Computed values

ωB97M-V//r2SCAN+rVV10 with a CCSD(T) cluster correction run on silanol-terminated alpha-cristobalite SiO2 (101) surface, 4.9 OH nm⁻², all single silanols, etch step (*O)2SiF2 + HCl(g) + H2O(g) → (*O)SiClF2 + *OH + H2O(g) (HCl breaking the Si-O back bond, with H2O as the proton's relay; once the site has reacted with 1 HF), 1.63 nm² cell (remark: r2SCAN+rVV10 missed its lab check on barriers; a higher saddle may lie on the way; the saddle covers only a later part of the step; the saddle covers only part of the step) finished: barrier height measured from the adsorbed state = 1.09 eV